First-principles data

ωB97X-D3(BJ) run on protonolysis reaction TiH2Cl2(g) + H2(g) → TiH3Cl(g) + HCl(g) finished: distance between the Ti and Cl atoms of the reacting bond in the first reactant = 2.16 Å, Mayer bond order in reactant 1 of the Ti–Cl bond involved in the reaction = 1.14, q_Hirshfeld(Ti) in the first reactant = 0.48 e, hydrogen-hydrogen internuclear separation in the reacting bond of the second reactant = 0.76 Å, Mayer bond order (MBO) of the second reactant's reacting H–H bond = 1.00
ωB97X-D3(BJ) run on saddle point for gas-phase formation of Ti(SiClF2)(CH3)Cl2 from Ti(CH3)Cl3 and SiF2 by insertion, reaction path with spin multiplicity 1 finished: length of the Ti-Cl bond being cleaved = 2.32 Å, Ti–Cl Mayer BO (bond being broken) = 0.82, interatomic distance R(Ti-Si) of the incipient bond = 2.78 Å, Ti–Si Mayer bond order (forming bond) = 0.52, interatomic distance R(Si-Cl) of the incipient bond = 2.66 Å, Si–Cl Mayer bond order (forming bond) = 0.34